Simulation summary

At the DFT-PBEsol level, NiO (space group #166) (+1.5% uniaxial strain along [1-100]) shows a net moment of 0.00 μB/atom.
According to sX-LDA, TiTeSe$_4$O$_{12}$ (space group #2) has a calculated smallest direct gap of 3.038 eV.
According to N12, KTlBr$_2$ (space group #166) has a bulk modulus of 15 GPa.
According to HSE06+D3, CS2 (space group P42/mnm) (at 2 GPa) has a lowest optical phonon at the zone centre (negative if imaginary) of 63.60 cm⁻¹.
According to DFT (LDA), CsHfI$_3$ (space group #194) (remark: doubtful: it includes the strain energy of another functional's geometry) has an energy of formation of -1.45 eV/atom.
According to HSEsol, CdPb$_4$S$_5$ (space group #139) has a calculated band gap of 1.14 eV.
According to MACE-MPA-0+D3(BJ) (machine-learned potential), Na$_2$H$_4$GaO$_4$Cl (space group #129) (remark: without LO-TO splitting) has a top optical phonon of 3517 cm-1.
At the MACE-MPA-0 (machine-learned potential) level, PbRhO3 (space group P63/mmc) shows a volume of 13.9 Å³/atom.
At the DFT (r2SCAN) level, NiPd$_2$Fe (space group #123) (+1% biaxial strain in the (001) plane) shows a mean in-plane stress, positive in tension of 1.795 GPa.
At the DFT (LDA) level, Cu$_9$In$_2$Ge (space group #123) shows a volume of 12.7 Å³/atom.
At the r2SCAN0 level, La$_5$AgS$_8$ (space group #82) (+1.6% biaxial strain in the (100) plane) shows a calculated smallest direct gap of 3.697 eV.
At the AM05 level, WMnFeAl (space group #216) shows a density of states within about 0.2 eV of the Fermi level of 0.260 states/eV per atom and a mean Fermi velocity of 2.226 10⁵ m/s.
According to DFT-PBEsol, SnSb$_3$ (space group #25) (remark: doubtful: it relaxed to a cell whose proportions differ from the given one's by over 8%) has an energy of formation of -0.01 eV/atom.
According to DFT-PBEsol, ZrPtAl (space group #189) (-1% uniaxial strain along [1-100]) has an energy relative to the unstrained cell of 0.738 meV/atom and a uniaxial stress, positive in tension of -0.977 GPa.
At the r2SCAN+SOC level, Pb$_2$FeTaO$_6$ (space group #123) (remark: not the ground state) shows a net moment of 0.48 μB/atom.
According to PET-MAD-S 1.6 (machine-learned potential), Sc$_4$InGaC$_2$ (space group #166) has an elastic constant C44 of 31.79 GPa, a Poisson's ratio (Hill average) of 0.283, a longitudinal speed of sound in a polycrystal of 5.338 km/s, a transverse speed of sound in a polycrystal of 2.936 km/s and an elastic Debye temperature of 373.4 K.
According to DFT-PBEsol, Cd2SnSe3S (space group Cm) (+3.6% uniaxial strain along [001], other dimensions held) has a hole mass (harmonic mean over directions) of 0.398 m_e, an energy relative to the unstrained cell of 5.483 meV/atom and a uniaxial stress, positive in tension of 1.877 GPa.
According to HSE06+D3(BJ), AlSbSe$_2$Te (space group #156) has a volume of 24.0 Å³/atom.
At the WC level, MgHg$_3$S$_2$Se$_2$ (space group #160) shows a calculated band gap of 0.00 eV.
According to r2SCAN+rVV10, NiAg8In5 (space group Amm2) (remark: doubtful: it includes the strain energy of another functional's geometry) has an energy of formation of -0.01 eV/atom.
According to AM05, Nb7Mo (space group P4/mmm) has a density of states within about 0.2 eV of the Fermi level of 1.238 states/eV per atom.
At the PET-OMat-S (machine-learned potential) level, SrCuMnGe$_2$ (space group #5) (remark: not the ground state) shows an energy of formation of -0.32 eV/atom.
According to DFT-PBEsol, Hf$_3$TiFe$_2$ (space group #38) (on the lattice of Hf3TiRu2) has a calculated band gap of 0.00 eV.
According to DFT (r2SCAN), M'-LuTaO$_4$ (+2% biaxial strain in the (100) plane, other dimensions held) has a mean electron mass of 2.13 m_e.
At the DFT (r2SCAN) level, Pu$_2$O$_3$ (space group #164) (+3.6% uniaxial strain along [11-20], other dimensions held) shows a largest spin moment on one atom of 4.365 μB, an energy relative to the unstrained cell of 13.62 meV/atom and a uniaxial stress, positive in tension of 7.918 GPa. Experimentally, unstrained Pu2O3 (β, hexagonal La2O3 type, P-3m1) has an ordered moment of 0.85 μB (for Pu).
According to GLLB-SC, C24H22N2O4 (space group P-1) (at 1.5 GPa) has a mean electron mass of 1.49 m_e.
At the DFT (r2SCAN) level, Mo$_2$Ir$_3$Co$_3$ (space group #6) (+1.5% uniaxial strain along [100], other dimensions held) shows a density of states within about 0.2 eV of the Fermi level of 0.464 states/eV per atom, a spin polarisation near the Fermi level of 16.37 %, a largest spin moment on one atom of 1.468 μB, an energy relative to the unstrained cell of 3.977 meV/atom and a uniaxial stress, positive in tension of 6.677 GPa.
According to DFT-PBEsol, La$_3$TiAl$_2$O$_9$ (space group #164) has a density of states within about 0.4 eV of the Fermi level of 0.326 states/eV per atom, a spin polarisation near the Fermi level of 47.09 % and a largest spin moment on one atom of 0.584 μB.
According to MS-PBEl, Zr2Ti3Si4 (space group P21/c) has a density of states within about 0.4 eV of the Fermi level of 0.597 states/eV per atom.
At the HSE03 level, InAl$_2$GaSb$_3$As (space group #6) (+2% biaxial strain in the (001) plane) (remark: doubtful: the gap is so narrow that the bands may be crossed or inverted) shows a calculated band gap of 0.13 eV.
According to DFT (r2SCAN), W$_3$Co$_2$Al$_3$ (space group #189) (on the lattice of Ti3Co2Al3) has a density of states within about 0.2 eV of the Fermi level of 0.748 states/eV per atom, a shear modulus (Hill average) of 58.26 GPa, a Young's modulus (Hill average) of 159.0 GPa, an elastic constant C11 of 272.4 GPa, an elastic constant C12 of 141.2 GPa and an elastic constant C13 of 177.0 GPa.
According to SevenNet-0 (machine-learned potential), SnCu$_3$O$_4$ (space group #7) (remark: doubtful: it relaxed to a cell whose proportions differ from the given one's by over 8%) has an energy of formation of -0.74 eV/atom.